Simulation summary

PBEsol (partly with r2SCAN force constants) + T-matrix predicts that a Ta(Si) center in 4H-SiC (+1 charged defect on a quasi-cubic Si site of the 4H lattice) (remark: not checked against measurements; the defect's scattering is probably a little low; a weak resonance can come from the cell's size; from a small supercell, whose images affect the defect strongly) has a resonance frequency for phonon scattering of 3.4 THz.